First-principles data

| Compound | Case | Functional | Remark | Result |
|---|---|---|---|---|
| gas-phase reaction MoMe6 + H2O → MoMe5(OH) + CH4 | - | r2SCAN-D4//PBE0-D3(BJ) | not checked against measurements; the barrier from the reactants' complex may be much higher | enthalpy of activation at 298 K (one step, relative to separated reactants) 37.7 kJ/mol |
| gas-phase reaction SiH3(NsBu2) + NH3 → SiH3(NH2) + HNsBu2 | - | CCSD(T)//PBE0-D3(BJ) | not checked against measurements; the barrier from the reactants' complex may be much higher | enthalpy of activation at 298 K (one step, relative to separated reactants) 119.6 kJ/mol |
| gas-phase reaction Al(N(CH3)2)2(EtCp) → AlH(N(CH3)2)(EtCp) + CH3NCH2 | - | r2SCAN-D4//PBE0-D3(BJ) | the same calculation in ωB97M-V missed its lab check on main-group barriers | activation enthalpy of an individual reaction step at 298 K 161.2 kJ/mol |
| gas-phase reaction SbMe3 + H2O → SbMe2(OH) + CH4 | - | ωB97M(2)//PBE0-D3(BJ) | not checked against measurements; the barrier from the reactants' complex may be much higher | enthalpy of activation at 298 K (one step, relative to separated reactants) 182.2 kJ/mol |
| the gas-phase reaction SiF2(CH3)2 → SiF2CH2 + CH4 | - | CCSD(T)//PBE0-D3(BJ) | the same calculation in ωB97M-V missed its lab check on main-group barriers | activation enthalpy of an individual reaction step at 298 K 391.5 kJ/mol |
| gas-phase protolysis Pt(MeCp)(CH3)3 + N2H4 → Pt(NH2NH)(CH3)3 + MeCpH | MeCpH: 1-methylcyclopentadiene | PBE0-D3(BJ)//ωB97X-D3(BJ) | the same calculation in ωB97M-V missed its lab check on activation energies; the saddle lies below the separated products | enthalpy barrier at 298 K with respect to the free reactants on the singlet potential energy surface 92.6 kJ/mol |
| the gas-phase protolysis SiH3N(CH3)2 + HCOOH → SiH2(N(CH3)2)(OCHO) + H2 | - | r2SCAN-D4//ωB97X-D3(BJ) | the same calculation in ωB97M-V missed its lab check on activation energies | enthalpy barrier at 298 K with respect to the free reactants on the singlet potential energy surface 59.4 kJ/mol |
| gas-phase reaction Al(CH2CHCH2)I2 → AlI + CH2CHCH2I | - | CCSD(T)//PBE0-D3(BJ) | the same calculation in ωB97M-V missed its lab check on main-group barriers; the saddle lies below the separated products; a bond opens before this saddle, over an unknown barrier | activation enthalpy of an individual reaction step at 298 K 240.4 kJ/mol |
| gas-phase reaction InMe2(OiPr) + H2O → InMe(OH)(OiPr) + CH4 | - | r2SCAN-D4//PBE0-D3(BJ) | not checked against measurements; the barrier from the reactants' complex may be much higher | enthalpy of activation at 298 K (one step, relative to separated reactants) 38.7 kJ/mol |
| vapor-phase conversion of SiH₂Cl₂ and Zn(C₂H₅)₂ into SiHCl₂CH₂CH₃ and ZnH(C₂H₅) by exchange of ligands | - | CCSD(T)//ωB97X-D3(BJ) | not checked against measurements; its basis overbinds saddles with such heavy atoms, so the barrier is probably too low | enthalpy barrier at 298 K with respect to the free reactants on the singlet potential energy surface 96.4 kJ/mol |
| the gas-phase addition MoO2F2 + H2 → MoH(O)(OH)F2 | - | CCSD(T)//ωB97X-D3(BJ) | not checked against measurements; its basis overbinds saddles with such heavy atoms, so the barrier is probably too low | enthalpy barrier at 298 K with respect to the free reactants on the singlet potential energy surface 162.9 kJ/mol |
| gas-phase reaction RuO4 + HOSiH2OSiH2OH → RuO3(OSiH2OSiH2OH)(OH) | second reactant: a molecular model of a pair of neighbouring silanols; surface modeled: silica | r2SCAN-D4//ωB97X-D3(BJ) | not checked against measurements; a proton relay through the neighboring OH wasn't searched, and can be far lower | enthalpy barrier at 298 K with respect to the free reactants on the singlet potential energy surface 86.4 kJ/mol |
| the gas-phase reaction Ga(NMe2)3 + H2S → Ga(NMe2)2(SH) + HNMe2 | - | r2SCAN-D4//PBE0-D3(BJ) | not checked against measurements; the reactants first form a complex; the barrier from the reactants' complex may be much higher | enthalpy of activation at 298 K (one step, relative to separated reactants) -19.2 kJ/mol |
| gas-phase reaction Ta(NEt2)5 → TaH(NEt2)4 + EtN=CHMe | - | ωB97M(2)//PBE0-D3(BJ) | not checked against measurements | single-step barrier height in enthalpy at 298 K 155.4 kJ/mol |
| gas-phase reaction Be(OMe)2 → BeH(OMe) + HCHO | - | ωB97M(2)//PBE0-D3(BJ) | not checked against measurements | single-step barrier height in enthalpy at 298 K 217.3 kJ/mol |
| gas-phase CH₄ activation by W(CO)₅ through oxidative addition to yield WH(CH₃)(CO)₅ | - | PBE0-D3(BJ)//ωB97X-D3(BJ) | the same calculation in ωB97M-V missed its lab check on activation energies | enthalpy barrier at 298 K with respect to the free reactants on the singlet potential energy surface 78.1 kJ/mol |
| the gas-phase reaction Al(Me-amd)Cl2 → Al(CH3)Cl2 + CH3NCNCH3 | Me-amd: N,N'-dimethylacetamidinate | RPBE//PBE0-D3(BJ) | the same calculation in ωB97M-V missed its lab check on main-group barriers; a bond opens before this saddle, over an unknown barrier | activation enthalpy of an individual reaction step at 298 K 218.8 kJ/mol |
| gas-phase NH₃ activation by MoCl₄ through oxidative addition to yield MoH(NH₂)Cl₄ | - | ωB97M-V//ωB97X-D3(BJ) | this method missed its lab check on activation energies | enthalpy barrier at 298 K with respect to the free reactants on the singlet potential energy surface 177.7 kJ/mol |
| gas-phase reaction Al(N(CH3)2)Br2 → AlHBr2 + CH3NCH2 | - | ωB97M-V//PBE0-D3(BJ) | this method missed its lab check on main-group barriers; the saddle lies below the separated products | activation enthalpy of an individual reaction step at 298 K 164.8 kJ/mol |
| the gas-phase protolysis WCl5 + (CH3)2NNH2 → W(CH3N(CH3)NH)Cl4 + HCl | - | PW6B95-D3(BJ)//ωB97X-D3(BJ) | the same calculation in ωB97M-V missed its lab check on activation energies; strong spin-orbit coupling is left out | 298 K activation enthalpy for the doublet channel measured from the separated-reactant asymptote -34.3 kJ/mol |
| gas-phase reaction Al(iPr-amd)I2 → AlHI2 + CH3CH(CH3)NC(CH3)NC(CH3)CH3 | iPr-amd: N,N'-diisopropylacetamidinate | PBE0-D3(BJ) | the same calculation in ωB97M-V missed its lab check on main-group barriers; the saddle lies below the separated products; a bond opens before this saddle, over an unknown barrier | activation enthalpy of an individual reaction step at 298 K 180.1 kJ/mol; entropy of activation at 298 K and 1 bar for a single step -17 J/(mol K) |
| gas-phase reaction SiH(NMe2)3 + NH3 → Si(NH2)(NMe2)3 + H2 | - | r2SCAN-D4//PBE0-D3(BJ) | not checked against measurements; the barrier from the reactants' complex may be much higher | enthalpy of activation at 298 K (one step, relative to separated reactants) 151.5 kJ/mol |
| gas-phase reaction Al(C2H5)2(dmap) → Al(CH3N(CH2)CH2CH(CH3)O)(C2H5) + C2H6 | dmap: 1-dimethylamino-2-propoxide | optB88-vdW//PBE0-D3(BJ) | the same calculation in ωB97M-V missed its lab check on main-group barriers | activation enthalpy of an individual reaction step at 298 K 208.4 kJ/mol |
| gas-phase reaction Sr(dmap)2 + H2O → Sr(OH)(dmap) + Hdmap | dmap: 1-dimethylamino-2-propoxo | ωB97M-V//PBE0-D3(BJ) | not checked against measurements; the saddle lies below the separated products; the reactants first form a complex; the barrier from the reactants' complex may be much higher | enthalpy of activation at 298 K (one step, relative to separated reactants) -93.1 kJ/mol; Gibbs free energy of activation at 298 K and 1 bar (one step, relative to separated reactants) -52 kJ/mol; Gibbs free energy of activation at 500 K and 1 bar (one step, relative to separated reactants) -23 kJ/mol; Gibbs free energy of activation at 700 K and 1 bar (one step, relative to separated reactants) 6 kJ/mol |
| gas-phase reaction CH3CH(CH3)NCHCH3 → CH3CHCH2 + CH3CHNH | - | r2SCAN-D4//PBE0-D3(BJ) | the same calculation in ωB97M-V missed its lab check on main-group barriers | activation enthalpy of an individual reaction step at 298 K 249.6 kJ/mol |
| gas-phase reaction Si(CH3)3(OC(CF3)(CHC(CF3)(O))) → Hhfac + Si(CH2)(CH3)2 | Hhfac: hexafluoroacetylacetone (enol) | r2SCAN+rVV10//ωB97M-V | the same calculation in ωB97M-V missed its lab check on main-group barriers; the saddle lies below the separated products | activation enthalpy of an individual reaction step at 298 K 280.7 kJ/mol |
| gas-phase reaction SiH3(NSi2H6) + H2O → SiH3(OH) + disilazane | NSi2H6: disilylamido | ωB97M(2)//PBE0-D3(BJ) | not checked against measurements; the barrier from the reactants' complex may be much higher | enthalpy of activation at 298 K (one step, relative to separated reactants) 111.5 kJ/mol |
| the gas-phase reaction Al(CH3CH(CH2)CH3)3 → AlH(CH3CH(CH2)CH3)2 + CH3C(CH2)CH3 | - | CCSD(T)//PBE0-D3(BJ) | the same calculation in ωB97M-V missed its lab check on main-group barriers | activation enthalpy of an individual reaction step at 298 K 109.6 kJ/mol |
| gas-phase reaction Ru(cyclo[CHCHCHCHN])(EtCp) + Si(OH)4 → Ru(OSi(OH)3)(EtCp) + cyclo[CHCHCHCHNH] | second reactant: a molecular model of a silanol, in a model with no Si-H; surface modeled: silica | PW6B95-D3(BJ)//ωB97X-D3(BJ) | not checked against measurements; the saddle lies below the separated products | enthalpy barrier at 298 K with respect to the free reactants on the singlet potential energy surface 87.3 kJ/mol |
| the gas-phase reaction SiH2Me2 → SiMe2 + H2 | - | PBE0-D3(BJ) | the same calculation in ωB97M-V missed its lab check | single-step barrier height in enthalpy at 298 K 262.5 kJ/mol; ΔS‡ (298 K, 1 bar), one step 6 J/(mol K) |
| oxidative addition step Rh(acac)(CO) (g) + H₂O (g) → RhH(acac)(OH)(CO) (g) | acac: acetylacetonate | PBE0-D3(BJ)//ωB97X-D3(BJ) | the same calculation in ωB97M-V missed its lab check on activation energies | enthalpy barrier at 298 K with respect to the free reactants on the singlet potential energy surface 9.3 kJ/mol |
| gas-phase reaction Si(CH3)2(N(CH3)2)2 + SiH(NH2)3 → SiH(CH3)2(N(CH3)2) + Si(NH2)3(N(CH3)2) | second reactant: a molecular model of a hydride on nitride; surface modeled: silicon nitride | PW6B95-D3(BJ)//ωB97X-D3(BJ) | not checked against measurements | enthalpy barrier at 298 K with respect to the free reactants on the singlet potential energy surface 83.7 kJ/mol |